Simulation summary

DFT-r2SCAN gives Y3Pd4 (space group R-3) a plasma frequency ωp of 2.87 eV, an RMS Fermi velocity of 4.18 ×10⁵ m/s, a ρ0λ product of 26.4 ×10⁻¹⁶ Ω m², a lowest Drude plasma frequency of 2.81 eV, a maximum plasma frequency of 2.99 eV and a resistivity scaling figure of merit ρλ for the best axis of 24.1 ×10⁻¹⁶ Ω m². r²SCAN+rVV10 predicts that Sr2Pd3Bi4 (space group I4/mmm) has a plasma frequency ωp of 3.62 eV, an RMS Fermi velocity of 5.79 ×10⁵ m/s, a ρ0λ product of 23.6 ×10⁻¹⁶ Ω m², a lowest Drude plasma frequency of 1.03 eV, a maximum plasma frequency of 4.37 eV and a resistivity scaling figure of merit ρλ for the best axis of 16.3 ×10⁻¹⁶ Ω m². DFT-r2SCAN predicts that Sc4BiSb2Se (space group P2/m) has a plasma frequency ωp of 3.40 eV, an RMS Fermi velocity of 5.99 ×10⁵ m/s, a ρ0λ product of 25.7 ×10⁻¹⁶ Ω m², a lowest Drude plasma frequency of 3.34 eV, a maximum plasma frequency of 3.44 eV and a resistivity scaling figure of merit ρλ for the best axis of 25.0 ×10⁻¹⁶ Ω m². DFT-r2SCAN predicts that BaAg2Zn (space group R3m) has a plasma frequency ωp of 4.67 eV, an RMS Fermi velocity of 6.73 ×10⁵ m/s, a ρ0λ product of 16.6 ×10⁻¹⁶ Ω m², a lowest Drude plasma frequency of 2.83 eV, a maximum plasma frequency of 5.36 eV and a resistivity scaling figure of merit ρλ for the best axis of 13.5 ×10⁻¹⁶ Ω m². DFT-r2SCAN predicts that LaPd2Au3 (space group Imm2) has a plasma frequency ωp of 2.78 eV, an RMS Fermi velocity of 5.82 ×10⁵ m/s, a ρ0λ product of 39.1 ×10⁻¹⁶ Ω m², a lowest Drude plasma frequency of 2.39 eV, a maximum plasma frequency of 3.16 eV and a resistivity scaling figure of merit ρλ for the best axis of 31.7 ×10⁻¹⁶ Ω m². DFT-r2SCAN gives ZrNb2N (space group P4/nmm) a plasma frequency ωp of 4.26 eV, an RMS Fermi velocity of 4.54 ×10⁵ m/s, a ρ0λ product of 13.2 ×10⁻¹⁶ Ω m², a lowest Drude plasma frequency of 3.46 eV, a maximum plasma frequency of 4.60 eV and a resistivity scaling figure of merit ρλ for the best axis of 11.4 ×10⁻¹⁶ Ω m². DFT-r2SCAN gives ScFeRh4Al2 (space group P4/mmm) a plasma frequency ωp of 1.70 eV, an RMS Fermi velocity of 2.86 ×10⁵ m/s, a ρ0λ product of 55.4 ×10⁻¹⁶ Ω m², a lowest Drude plasma frequency of 1.54 eV, a maximum plasma frequency of 1.77 eV and a resistivity scaling figure of merit ρλ for the best axis of 49.1 ×10⁻¹⁶ Ω m². DFT-r2SCAN gives LaSc3Au2 (space group Pmc21) a plasma frequency ωp of 2.15 eV, an RMS Fermi velocity of 2.25 ×10⁵ m/s, a ρ0λ product of 26.1 ×10⁻¹⁶ Ω m², a lowest Drude plasma frequency of 1.53 eV, a maximum plasma frequency of 2.52 eV and a resistivity scaling figure of merit ρλ for the best axis of 18.9 ×10⁻¹⁶ Ω m². DFT-r2SCAN gives La2Ga3Al5 (space group P-4m2) a plasma frequency ωp of 4.64 eV, an RMS Fermi velocity of 6.09 ×10⁵ m/s, a ρ0λ product of 15.1 ×10⁻¹⁶ Ω m², a lowest Drude plasma frequency of 4.38 eV, a maximum plasma frequency of 5.13 eV and a resistivity scaling figure of merit ρλ for the best axis of 11.9 ×10⁻¹⁶ Ω m². DFT-r2SCAN predicts that Ti6NiGe2 (space group P-62m) has a plasma frequency ωp of 1.49 eV, an RMS Fermi velocity of 1.51 ×10⁵ m/s, a ρ0λ product of 38.7 ×10⁻¹⁶ Ω m², a lowest Drude plasma frequency of 1.32 eV, a maximum plasma frequency of 1.78 eV and a resistivity scaling figure of merit ρλ for the best axis of 26.7 ×10⁻¹⁶ Ω m². DFT-r2SCAN gives Ca2Zn3Ga (space group Cm) a plasma frequency ωp of 4.17 eV, an RMS Fermi velocity of 6.16 ×10⁵ m/s, a ρ0λ product of 19.2 ×10⁻¹⁶ Ω m², a lowest Drude plasma frequency of 3.12 eV, a maximum plasma frequency of 4.80 eV and a resistivity scaling figure of merit ρλ for the best axis of 14.6 ×10⁻¹⁶ Ω m². DFT-r2SCAN predicts that Nd2Mn3Cu9As7 (space group P-6) has a plasma frequency ωp of 1.12 eV, an RMS Fermi velocity of 3.03 ×10⁵ m/s, a ρ0λ product of 126 ×10⁻¹⁶ Ω m², a lowest Drude plasma frequency of 0.87 eV, a maximum plasma frequency of 1.49 eV and a resistivity scaling figure of merit ρλ for the best axis of 70.5 ×10⁻¹⁶ Ω m². DFT-r2SCAN predicts that V3RuIr2 (space group P4/mmm) has a plasma frequency ωp of 5.78 eV, an RMS Fermi velocity of 4.55 ×10⁵ m/s, a ρ0λ product of 7.18 ×10⁻¹⁶ Ω m², a lowest Drude plasma frequency of 4.18 eV, a maximum plasma frequency of 6.43 eV and a resistivity scaling figure of merit ρλ for the best axis of 5.63 ×10⁻¹⁶ Ω m². DFT-r2SCAN predicts that Ba2Mg6Zn (space group C2/m) has a plasma frequency ωp of 3.45 eV, an RMS Fermi velocity of 4.58 ×10⁵ m/s, a ρ0λ product of 20.4 ×10⁻¹⁶ Ω m², a lowest Drude plasma frequency of 3.29 eV, a maximum plasma frequency of 3.53 eV and a resistivity scaling figure of merit ρλ for the best axis of 19.2 ×10⁻¹⁶ Ω m². DFT-r2SCAN gives Ba6NiPdAu2 (space group R3) a plasma frequency ωp of 1.62 eV, an RMS Fermi velocity of 3.03 ×10⁵ m/s, a ρ0λ product of 60.8 ×10⁻¹⁶ Ω m², a lowest Drude plasma frequency of 1.54 eV, a maximum plasma frequency of 1.78 eV and a resistivity scaling figure of merit ρλ for the best axis of 53.1 ×10⁻¹⁶ Ω m². DFT-r2SCAN gives Th3AgC (space group Cmcm) a plasma frequency ωp of 3.34 eV, an RMS Fermi velocity of 3.75 ×10⁵ m/s, a ρ0λ product of 17.5 ×10⁻¹⁶ Ω m², a lowest Drude plasma frequency of 2.94 eV, a maximum plasma frequency of 3.90 eV and a resistivity scaling figure of merit ρλ for the best axis of 12.3 ×10⁻¹⁶ Ω m².